Simulation summary

adsorbate-free Pt(111), surface Pt atom (bonded to H and 9 Pt; level with the adsorbate-free surface's top heavy atom; one of 4 alike) beside reacted SiH3(NiPr2) (split into C6H14NSi (on Pt) and 3 × H (on Pt)), surface concentration Γ = 0.94 nm⁻² by r2SCAN+rVV10 (remark: other products may be lower) => Pt–H bond length 1.85 angstrom, shortest Pt–Pt bond 2.73 angstrom, d_max(Pt–Pt) 2.89 angstrom
4H-silicon carbide (P6_3mc, No. 186), vacancy–P defect pair (VC–PC), hh configuration (hexagonal C site + hexagonal C site), total magnetic moment 1 μB for q = 0 and 0 μB for q = -1 by HISS (remark: one charge is never the lowest (negative U); such values missed their lab check) => PL band width W(0 K) for hole capture by the -1 state 0.30 eV
GeCl4 on H-terminated Si(111), all top-layer Si dangling bonds capped by H, molecular adsorbate, areal density 0.87 nm⁻² by ωB97M-V//r2SCAN+rVV10 (remark: not checked against measurements) => E_ads (negative for stable adsorption) -0.35 eV
a shorted capacitor of polar (Pca21) HfO2 (001) between Mo(110) electrodes, 8 cation planes thick, bcc Mo strained to fit the film, abrupt single-domain model, polarization counted from cubic fluorite, with 1/2 O removed for each outermost cation at its top interface, polarized away from the top interface by RPBE on r2SCAN+rVV10 geometries (remark: not checked against measurements; includes any change in the interface's reconstruction) => uncorrected energy cost of removing oxygen from the stoichiometric interface, with O2 at 0 K as reference 3.70 eV per O removed
amorphous 5:1:6 indium-gallium-zinc oxide, In atom (bonded to 5 O; 2.23 Å from the defect) at an O vacancy holding two H (charge +2; as one H on metal and a hydroxyl; the missing O was bonded to 1 In and 2 Zn; nearest metals Zn at 1.9 Å, Zn at 2.0 Å, In at 2.2 Å, Zn at 2.7 Å and Zn at 3.1 Å) by DFT-r2SCAN (remark: not checked against measurements; a learned potential made the glass; without the cell's charged background, about 0.2 eV higher per unit of positive charge; with the core hole its sign may differ) => initial-state In 1s binding energy relative to the average for indium in the defect-free film 0.04 eV, initial-state In 1s core-level binding energy shift relative to the same atom in the defect-free structure 0.14 eV
a 4-atom Sn cluster on bare TiC(100), unreacted with the surface by DFT-PBEsol (remark: the same calculation in r2SCAN+rVV10 missed its lab check) => energy change on going from the flat-lying to the heaped or upright form 2.32 eV
bixbyite indium oxide, Mn substitutional on In (MnIn), In site with O coordination number 6 and average bond distance 2.18 Å, supercell moment 3 μB for charge +1, 4 μB for charge 0, metastable atomic arrangement for charge 0 by HISS (remark: this method missed its lab check) => charge-state transition level (0/+) referenced to the VBM 1.96 eV, charge-state transition level (0/+) under the CBM 1.59 eV
cubic yttrium oxide, Fe substitutional on Y (FeY), Wyckoff 8a site, 6-fold coordinated by O, mean neighbour distance 2.28 Å by DFT-r2SCAN => μ_Fe in the PAW sphere at defect charge state q = +1 3.48 μ_B, μ_Fe in the PAW sphere at defect charge state q = 0 4.14 μ_B, μ_Fe in the PAW sphere at defect charge state q = -1 3.66 μ_B, μ_Fe in the PAW sphere at defect charge state q = -2 3.15 μ_B
•N≡Ga3 dangling bond with an added F, near the interface of Si3N4 on polar-face Al0.25Ga0.75N, 1.0 Å inside Al0.25Ga0.75N from interface 2, Si3N4/Al0.25Ga0.75N on the (000-1) N face by DFT-HSE06 (remark: one site in one model; the site was built around H, so may be tight; a lower structure may be missing; the passivant doesn't stay bonded at the defect; the defect moves or rebonds away from this site; its depth differs with its charge; not checked against measurements) => Eb(F) at constant q = -1 (vs. free F atom, Eb > 0 means bound) 2.38 eV, binding energy with respect to free atomic fluorine for a mid-gap Fermi level in Al0.25Ga0.75N (positive means favourable) 2.38 eV, BE w.r.t. free F atom (positive = bound, EF at Al0.25Ga0.75N CB edge) 4.05 eV
GaAlAs2 (P-4m2) with Zn on 3.12% of the Al sites (3.4×10²⁰ cm⁻³), ordered alloy, periodic array of neutral dopants, at the undoped r2SCAN lattice, no spin-orbit coupling by LAK on r2SCAN geometries (remark: not checked against measurements) => shift of the valence band maximum on doping, referenced to the host atomic cores 0.073 eV, remaining spectral weight at the top of the valence band 92 %, proportion of the VBM wavefunction residing on Zn 2.3 %, dopant-induced CB edge shift (host-core reference) 0.022 eV, Bloch character retained by the conduction band edge 99 %, Zn share of the CB edge 0.1 %
the reaction Ir(hfac)(CO)* → Ir(hfac)* + CO* on Ir(100), hfac: hexafluoroacetylacetonate by harmonic transition-state theory on rev-vdW-DF2 (remark: this method missed its lab check on barriers; the barrier may be far too high, as the path may not begin at the reactant's lowest pose) => log10 of the reverse rate constant in s⁻¹ at 300 °C, per site at unit coverages 9.3
hydroxylated α-cristobalite SiO2(101) (single silanols, 4.9 OH/nm²), band of the symmetric Si-C stretch of CH3 bonded to Si (one mode per cell) at the reacting site after the step Hf-O-H* + SiMe3(NMe2) → Hf-O-SiMe3* + HNMe2 (earlier: HfCl4 binds at O-H and loses Cl as HCl, then H2O replaces the grafted group's Cl with OH, releasing HCl (three times)), A_cell = 1.6 nm² by DFT-PBEsol (remark: not checked against measurements; another conformer than in r2SCAN+rVV10; a dipole slope is far from the other methods'; the product may have lower forms; rough, from few k-points) => integrated IR absorption intensity per cell, summed over both in-plane polarisations 4.8 km/mol
gaseous AlMe2(NHtBu), name: (tert-butylamido)dimethylaluminium by binary-encounter-Bethe (BEB) theory on Hartree-Fock orbitals with an ωB97M-V threshold (remark: this method missed its lab check) => maximum of the total ionization cross section σ_ion(E) for electron collisions 21.8 Å²
thulium-doped ZrO2 in the polar Pca2_1 phase, Tm on 6.25% of cation sites with compensating V_O on 1.56% of O sites, zero stress, single Zr30Tm2O63 SQS cell, homogeneous polarization switching with polar and spacer layers interchanged by r2SCAN+rVV10 (remark: this method missed its lab check; real films switch at far lower fields) => homogeneous-switching coercive field from the path's steepest slope, forward 7.1 MV/cm, backward-switching intrinsic Ec, from the steepest gradient of the energy–polarization path 6.3 MV/cm
bare anatase (101) face of TiO2, band of the Mo-O stretch of O bonded to Mo (one mode per cell) at the reacting site after the step MoO2Cl2 → MoO2Cl* + Cl*, A_cell = 1.2 nm² by rev-vdW-DF2 (remark: such values missed their lab check in r2SCAN+rVV10; the product may have lower forms) => wave number (harmonic) 1005 1/cm
amorphous In-Ga-Zn oxide (In:Ga:Zn = 1:4:1), Ga atom (bonded to 5 O at 1.81 to 2.07 Å), defect-free, quenched sample 7 by LAK on r2SCAN geometries (remark: such values missed their lab check; a learned potential made the glass) => ⁷¹Ga NMR quadrupolar coupling parameter C_Q -23.9 MHz